silicon (space group Fd-3m) with a substitutional vanadium concentration of 1.5×10²¹ atoms/cm³ (3.12 at.%), neutral dopants arranged periodically, fixed undoped r2SCAN cell, without spin-orbit interaction by HSE06 on r2SCAN geometries (remark: not checked against measurements; its carriers are neither clearly free nor bound; the valence band edge is ill-defined) => average energy above EV of the second-lowest minority-spin V d-derived level in the CB 3.42 eV, bottom of the second-lowest minority-spin V d level in the conduction band above the valence band edge 3.36 eV, upper limit of the second-lowest minority-spin vanadium d level inside the conduction band, above the VBM 3.48 eV, occupancy of the second-lowest spin-minority V d band inside the conduction band 0.0 %, V-projected weight of the second-lowest minority-spin V d level in the conduction band 30 %